Calculated properties

## orthorhombic Cs2SnGeBr3Cl3 in Pmmm, No. 47
PBE+D3 results
formation enthalpy: -1.51 eV per atom

## orthorhombic HfTa3Se3O5 in Pmm2, No. 25
GGA-PBEsol results
electronic density of states near the Fermi level (within about 0.4 eV): 0.380 states/eV per atom

## TaSe2 in P63/mmc, sheet, 3 layers
WC results
total density of states (TDOS) at E_F: 0.917 states/eV per atom

## trigonal Ge2Sb2Se5 in P-3m1, No. 164, 2D slab, 2 layers
HSE06@PBE results
theoretical smallest valence-to-conduction band gap at the same k-point: 0.535 eV